| formula | functional | remark | terrace hopping barrier, upper terrace [eV] | E<sub>a</sub> for hopping along the step foot [eV] | E<sub>a</sub> for step descent by hopping (initial state at the upper step edge) [eV] | ESB for a descending hop (descent transition state relative to terrace transition state) [eV] | interlayer diffusion barrier by the exchange (push-out) mechanism, from the upper step edge [eV] | ES barrier for descent by exchange, E<sub>saddle</sub>(step) − E<sub>saddle</sub>(terrace) [eV] |
|---|---|---|---|---|---|---|---|---|
| single Cu adatom at an Ti-substituted B-type step of Cu(111), with every second edge atom replaced by Ti | RPBE | the same calculation in r2SCAN+rVV10 missed its lab check on barriers; the slab's magnetism may be an artefact; the added element's arrangement is assumed | 0.047 | 0.561 | 0.269 | -0.010 | 0.002 | -0.277 |